Calculated properties

With r2SCAN, we obtain for Ce2PuN2Te2 (space group C2/m) a Te 5p partial density of states at the Fermi level per eV per Te atom of 0.038.

Calculations on Ta2O3(TeO3)2 (space group P2_1/c) with r2SCAN yield a formation enthalpy of -2.17 eV/atom.

Calculations on Li2In2Te3Se (space group C2) with r2SCAN+rVV10 yield an energy above hull (E_hull) of 5 meV atom⁻¹, a cohesive energy per atom of 3.16 eV/atom, a crystal density of 4.75 g/cm³ and a formation energy per atom including spin-orbit coupling of -0.808 eV/atom.

With r2SCAN, we obtain for Hf4Co2Zn5 (space group P2/m) a Hf 5d orbital occupancy per atom of 3.5, an E_F-referenced center of mass of the occupied Hf 5d partial DOS of -2.29 eV, a Co 3d orbital occupancy per atom of 7.9, an E_F-referenced center of mass of the occupied Co 3d partial DOS of -2.21 eV, a Zn 3d orbital occupancy per atom of 9.9 and an E_F-referenced center of mass of the occupied Zn 3d partial DOS of -7.34 eV.